Simulation summary

InGaZnO4 with an amorphous structure, Ga atom (bonded to 4 O; 2.37 Å from the defect) at interstitial H (charge +1; as a hydroxyl; nearest metals Ga at 2.4 Å, Ga at 2.6 Å, In at 2.7 Å, In at 2.8 Å and In at 2.8 Å)
functional: DFT-r2SCAN
remark: not checked against measurements; a learned potential made the glass; without the cell's charged background, about 0.2 eV higher per unit of positive charge; with the core hole its sign may differ
ΔEB(Ga 1s, initial state) with respect to the pristine-film Ga average: 0.20 eV
initial-state Ga 1s core-level shift (CLS) from the same atom's binding energy in the pristine structure: 0.46 eV